Calculations on CsAc2CuSe4 (Cmcm, No. 63) (compare: mixture) with PBEsol against the same mixture yield a formation energy with respect to competing phases (PBEsol) of 15 meV/atom. Calculations on NiZr3Te6 (P-1, No. 2) with r²SCAN yield a mean atomic volume of 30.6 Å³/atom. Calculations on CaCuIn2 (Cmcm) with r²SCAN yield a magnetization M of 0.00 μB/atom. Calculations on Nb6Co8Be8Al7 (Fm-3m, No. 225) with PBEsol yield a mass density of 6.27 g/cm^3 and a DOS(E_F) of 0.30 per eV per atom. Calculations on Sr3CrSbO3 (P63/m, No. 176) (double counting: following, kelvin: 600) with PBEsol+DMFT at 600 K, paramagnetic yield a DMFT spectral gap in the paramagnetic state of 0.0 eV, a largest long-lived local moment along one axis in paramagnetic DMFT of 2.5 μB and a maximum DMFT instantaneous local moment √⟨m_z²⟩ of 2.74 μB. With r2SCAN+rVV10, we obtain for TmCrTeO6 (P-31c) a mean atomic volume of 11.8 Å³/atom. Calculations on CsLiMn2As2 (P4/nmm, No. 129) with r2SCAN+rVV10 yield a maximum atomic magnetic moment μ_max of 4.04 μB, a magnetization of 0.00 T and an energy of the lowest non-ferromagnetic order relative to the ferromagnetic state of -416 meV per magnetic atom. With r2SCAN+U, we obtain for Li4Co7O14 (C2/m, No. 12) a mass density of 4.85 g/cm^3 and a formation energy ΔE_cp relative to the most competing phases of 41 meV/atom. Calculations on Ba4AsCl5 (Immm) with r2SCAN+rVV10 yield a computed bandgap energy of 1.77 eV. With r²SCAN, we obtain for Co8H (Fm-3m, No. 225) a maximum atomic magnetic moment μ_max of 2.05 μB, a magnetization of 1.90 T, a magnitude of the spin polarization at the Fermi level of 67 % and an energy of the lowest non-ferromagnetic order relative to the ferromagnetic state of 108 meV per magnetic atom. With HSE06, we obtain for K2Ag4Se3 (C2/m, No. 12) a magnetization M of 0.00 μB/atom. Calculations on GdRh6Zn3 (P6/mmm, No. 191) with r²SCAN yield a maximum atomic magnetic moment μ_max of 7.07 μB, a magnetization of 0.39 T, a magnitude of the spin polarization at the Fermi level of 46 % and an energy of the lowest non-ferromagnetic order relative to the ferromagnetic state of 14 meV per magnetic atom.